DFT results

Q: What does r2SCAN meta-GGA give for MnAu2Zn in Fm-3m?
A: The density of states at the Fermi energy including spin-orbit interaction is 0.34 per eV per atom.

Task: estimate the r²SCAN+rVV10 result for BiGe5Te4 in I4/mmm.
Answer: density of states at the Fermi energy including spin-orbit interaction 0.19 per eV per atom

Task: estimate the r2SCAN meta-GGA result for CaO6PtSb in P-31c.
Answer: density of states at the Fermi energy including spin-orbit interaction 0.60 per eV per atom

Q: What does r2SCAN meta-GGA give for Bi3CuO6 in Cmc2_1?
A: The density of states at the Fermi energy including spin-orbit interaction is 0.28 per eV per atom.

Task: estimate the r2SCAN meta-GGA result for YbGa in Pm-3m.
Answer: density of states at the Fermi energy including spin-orbit interaction 1.77 per eV per atom

Task: estimate the r2SCAN meta-GGA result for ThSiS in I4/mmm.
Answer: density of states at the Fermi energy including spin-orbit interaction 0.16 per eV per atom

Task: estimate the r²SCAN+U result for BiNi2O10Sr5 in I4/mmm.
Answer: density of states at the Fermi energy including spin-orbit interaction 0.15 per eV per atom

Task: estimate the r2SCAN meta-GGA result for AuGeLu in P6_3mc.
Answer: density of states at the Fermi energy including spin-orbit interaction 0.12 per eV per atom

Q: What does r²SCAN+rVV10 give for GeTeTh in I4/mmm?
A: The density of states at the Fermi energy including spin-orbit interaction is 0.20 per eV per atom.

Q: What does r²SCAN+rVV10 give for AgAuS2 in C2/m?
A: The density of states at the Fermi energy including spin-orbit interaction is 0.09 per eV per atom.

Q: What does r²SCAN+rVV10 give for ordered Hg0.75Cd0.25Se in Pmn2_1?
A: The density of states at the Fermi energy including spin-orbit interaction is 0.00 per eV per atom.

Q: What does r2SCAN meta-GGA give for Ag2CuS4Sb in I-42m?
A: The density of states at the Fermi energy including spin-orbit interaction is 0.004 per eV per atom.

Task: estimate the r2SCAN meta-GGA result for Bi4Ir6O19 in I23.
Answer: density of states at the Fermi energy including spin-orbit interaction 0.29 per eV per atom

Task: estimate the r2SCAN meta-GGA result for Y2Pt2Sn in C2/c.
Answer: density of states at the Fermi energy including spin-orbit interaction 0.54 per eV per atom

Q: What does r²SCAN+rVV10 give for In3SbS2 in Pmn21?
A: The density of states at the Fermi energy including spin-orbit interaction is 0.31 per eV per atom.

Task: estimate the r²SCAN+rVV10 result for As2CuIn3Te2 in P-4m2.
Answer: density of states at the Fermi energy including spin-orbit interaction 0.00 per eV per atom

Q: What does r²SCAN+rVV10 give for SSb in P-3m1?
A: The density of states at the Fermi energy including spin-orbit interaction is 0.05 per eV per atom.

Task: estimate the r²SCAN+rVV10 result for Sb2Se in P-3m1.
Answer: density of states at the Fermi energy including spin-orbit interaction 0.04 per eV per atom

Task: estimate the r2SCAN meta-GGA result for Au2Si2Yb in I4/mmm.
Answer: density of states at the Fermi energy including spin-orbit interaction 0.60 per eV per atom

Q: What does r2SCAN meta-GGA give for purple plague (AuAl2) in Fm-3m?
A: The density of states at the Fermi energy including spin-orbit interaction is 0.28 per eV per atom.

Q: What does r2SCAN meta-GGA give for Ba2IrO3 in Immm?
A: The density of states at the Fermi energy including spin-orbit interaction is 0.34 per eV per atom.

Task: estimate the r²SCAN+rVV10 result for Ta2Te3 in C2/m.
Answer: density of states at the Fermi energy including spin-orbit interaction 0.35 per eV per atom

Task: estimate the r2SCAN meta-GGA result for Y7Pt3 in P63mc.
Answer: density of states at the Fermi energy including spin-orbit interaction 1.10 per eV per atom and cohesive energy per atom with spin-orbit coupling (SOC) 5.28 eV/atom

Q: What does r²SCAN+rVV10 give for ordered WTe1.5Se0.5 in Pm?
A: The density of states at the Fermi energy including spin-orbit interaction is 0.17 per eV per atom.

Task: estimate the r2SCAN meta-GGA result for iron ditelluride in Pa-3.
Answer: density of states at the Fermi energy including spin-orbit interaction 0.45 per eV per atom

Task: estimate the r²SCAN+rVV10 result for AsBiSe in Pnma.
Answer: density of states at the Fermi energy including spin-orbit interaction 0.03 per eV per atom

Task: estimate the r2SCAN meta-GGA result for InYbZn in P6_3/mmc.
Answer: density of states at the Fermi energy including spin-orbit interaction 1.12 per eV per atom

Task: estimate the r2SCAN meta-GGA result for PtO2 in Pa-3.
Answer: density of states at the Fermi energy including spin-orbit interaction 0.08 per eV per atom and cohesive energy per atom with spin-orbit coupling (SOC) 4.21 eV/atom

Q: What does r²SCAN+rVV10 give for ordered Sc2Te2.5S0.5 in C2/m?
A: The density of states at the Fermi energy including spin-orbit interaction is 0.19 per eV per atom.

Task: estimate the r²SCAN+rVV10 result for Bi3Sr in Pm-3m.
Answer: density of states at the Fermi energy including spin-orbit interaction 0.46 per eV per atom

Q: What does r2SCAN meta-GGA give for Cr3Pt in Pm-3n?
A: The density of states at the Fermi energy including spin-orbit interaction is 0.62 per eV per atom and the cohesive energy per atom with spin-orbit coupling (SOC) is 4.05 eV/atom.

Q: What does r2SCAN meta-GGA give for Cr3IrN in Pm-3m?
A: The density of states at the Fermi energy including spin-orbit interaction is 0.61 per eV per atom and the cohesive energy per atom with spin-orbit coupling (SOC) is 4.68 eV/atom.